With OFR2, we obtain for a Sb atom occupying a P lattice site (Sb$_{\mathrm{P}}$) in Y$_8$As$_4$P$_3$S in R$\bar{3}$m, no. 166 (1 in 6) a density of states within about 0.4 eV of the Fermi level of 0.172 states/eV per atom.